Within GGA-PBEsol, Sr2SnTiO6 [Fm-3m] is found to have an average high-frequency dielectric constant of 4.937, a polarization-averaged long-wavelength refractive index of 2.222 and an optical birefringence (extraordinary minus ordinary) of 0.000. Hf5ZrFe8In2 [C2/m] was studied in GGA-PBEsol, where its formation energy per atom equals -0.21 eV/atom. the VCo8(110) surface [I4/mmm] (5.2 Å thin film) was studied in GGA-PBEsol (remark: doubtful), where its specific surface energy equals 3.06 J/m^2. Within HSE06, Bi(Zr) in BaZrO3 [Imma] (1 of 8 replaced) (remark: doubtful) is found to have a substitutional energy of 9.13 eV. V(Ge)^{0} (site 3 of 4) in SnSi7Ge8 [Amm2] (relative to the pure elements, supercell of 32 atoms) was studied in HSE06 (remark: doubtful: it includes the strain energy of another functional's geometry), where its formation energy equals 3.10 eV. Within GGA-PBEsol, the AuAsTe(100) surface [C2/m] (5.7 Å thin film) is found to have a specific surface energy of 0.41 J/m^2. Within HSE06, Ge(Ga) in Fr2RbGaF6 [Fm-3m] (1 of 4 replaced) is found to have a substitutional energy of 3.20 eV. the Ru4PdSi5(101) surface [P4/mmm] (11.4 Å thin film) was studied in PET-OMat-S (machine-learned potential), where its specific surface energy equals 1.94 J/m^2. Within GGA-PBEsol, V(Ti)^{0} (site 2 of 4) in Ti9InAl2 [P4/mmm] (relative to the pure elements, supercell of 24 atoms) is found to have a formation energy of 2.29 eV. the Sc2HfCu(110) surface [P4/mmm] (6.7 Å thin film) was studied in r2SCAN+SOC, where its density of electronic states g(E) within roughly 0.2 eV on either side of the Fermi level equals 1.262 states/eV per atom. C(N) (site 1 of 8) in In2Ga3Al3N8 [R3m] (C doping level: 3.12%) was studied in r²SCAN (remark: doubtful), where its total spin moment per cell equals 0.375 μB and its maximum atom-resolved spin moment equals 0.147 μB. Within r²SCAN, Ga(In) in In [I4/mmm] (1 of 32 replaced) (remark: doubtful: the k-mesh, or the interpolation on it, may be too coarse) is found to have an a of 3.201 Å and a lattice constant c of 5.077 Å. TiMo3S2Se6 [Cm] was studied in r2SCAN+D3(BJ)-ATM, where its density of electronic states g(E) within roughly 0.4 eV on either side of the Fermi level equals 0.294 states/eV per atom. Pd(i)^{0} in La5Pd2Ga [Fmmm] (32-site supercell) was studied in r²SCAN, where its density of electronic states g(E) within roughly 0.4 eV on either side of the Fermi level equals 0.959 states/eV per atom. the MgB2C2(001) surface [Pnnm] (8.3 Å thin film) was studied in PBEsol+D3(BJ) (remark: doubtful: it includes the strain energy of another functional's geometry), where its specific surface energy equals 3.05 J/m^2. zinc-blende InBi was studied in GAM, where its density of electronic states g(E) within roughly 0.4 eV on either side of the Fermi level equals 0.207 states/eV per atom. Within r²SCAN, RbNaMg2P2 [P4mm] is found to have an a of 4.375 Å and a lattice constant c of 7.898 Å. Within r²SCAN, the (100) surface of PtAu3In2 [C2/m] (6.3 Å film) is found to have a ⟨d_NN⟩ of 2.688 Å, a film thickness (nucleus to nucleus) of 5.724 Å and a minimum atomic pair distance r_min of 2.634 Å. Within r²SCAN, Sr6Ca11LuAs12 [P31m] is found to have an a of 8.289 Å and a lattice constant c of 15.29 Å. Within r²SCAN, Hf2MoO6 [C2/m] (remark: doubtful: two programs disagree under PBEsol) is found to have an a of 15.43 Å. Vanadium substituting for Nb in NbS [P3m1] (1 of 18 replaced) was studied in HSE06, where its density of electronic states g(E) within roughly 0.4 eV on either side of the Fermi level equals 0.488 states/eV per atom. the FeCo3Ga2(101) surface [P4/mmm] (5.4 Å thin film) was studied in PBEsol+SOC (remark: doubtful: it includes the strain energy of another functional's geometry), where its specific surface energy equals 2.60 J/m^2. Within r²SCAN, Zn substituting for Ru in RuB [P-6m2] (12.5% Zn) is found to have a density of electronic states g(E) within roughly 0.4 eV on either side of the Fermi level of 0.232 states/eV per atom. Within PET-MAD-S 1.6+D3(BJ) (machine-learned potential), Cl(S) (site 1 of 3) in Sc2Sb2S3Se3 [R3m] (1 of 12 replaced) is found to have a substitutional energy of -0.76 eV.